Compound  Functional  Shortest nearest-neighbour distance across the interface [Å]  Interface dipole Δ [eV]
P63/mmc Co(0001) on R-3m AgScO2(0001)  r2SCAN+rVV10  2.52  1.21
NbRh3(110) on an YScO3(100) substrate  r2SCAN+rVV10  1.96  0.85